First-principles data

We ran r2SCAN on Y₂Au₂GeSi in P6̄m2, No. 187 and found that its formation energy is -0.90 eV/atom.

We ran r²SCAN+U on RbLuFeO₃ in Cmcm, No. 63 and found that its formation energy is -2.36 eV/atom.

When Sc₆HfZr₂ in C2/m, No. 12 is calculated with r2SCAN, the formation energy is 0.03 eV/atom.

When La₂CuAl₇ in P4mm, No. 99 is calculated with r2SCAN, the formation energy is -0.46 eV/atom.

We ran r2SCAN on Yb₄Rh₇Sb₆ in Im3̄m, No. 229 and found that its formation energy is -0.89 eV/atom.

When Y4Mg3Rh in P4/mmm is calculated with r2SCAN, the formation energy is -0.29 eV/atom.

When Yb₅Pt₃ in P6₃/mcm, No. 193 is calculated with r2SCAN, the formation energy is -1.07 eV/atom.

We ran r2SCAN on PbEuZr2O6 in Imm2 and found that its formation energy is -3.13 eV/atom.

We ran r2SCAN on Pd₆Ag₅Bi in Cmmm, No. 65 and found that its formation energy is -0.12 eV/atom.

When Fe₂AlSi in Pm3̄m, No. 221 is calculated with r2SCAN, the formation energy is -0.25 eV/atom.

When Ca₄Cu in C2/m, No. 12 is calculated with r2SCAN, the formation energy is 0.00 eV/atom.

When Na2IrAgH6 in P-3m1 is calculated with r2SCAN, the formation energy is -0.30 eV/atom.